DFT results

DFT-r2SCAN gives Co3RhSi2 (Pmn2_1) an atomic volume of 11.6 A^3/atom.